Computed values

wet-etch step in which aqueous H₃O⁺ breaks the Si-Cl bond of Si(SiH₃)₃-Cl (a model cluster for silicon previously etched with a halogen) by acid hydrolysis, plus 4 explicit H2O, etchant conc. 1 M, proceeding associatively / LC-ωPBE-D3(BJ)/SMD//B3LYP-D4 (remark: this method missed its lab check; the change with temperature is unreliable; probably too high, as the hydronium must stay beside the bond) / log10 of the Eyring rate constant per bond (s⁻¹) at 80 °C and 1 M etchant 3.6 / log10 of the Eyring rate constant per bond (s⁻¹) at 160 °C and 1 M etchant 3.4
bare GaN(10-10), C atom (in C2H5; bonded to 3 H and C; 2.7 Å above the adsorbate-free surface's top heavy atom) of reacted AlEt3 (split into C2H5Al (on Ga and N) and 2 × C2H5 (on Ga)), coverage 1.01 per nm² / PBEsol ΔSCF on r²SCAN+rVV10 geometries (remark: not checked against measurements; other products may be lower) / shift in carbon 1s binding energy from that of carbon bonded to 3 H and one C in the gas-phase AlEt3 monomer -1.07 eV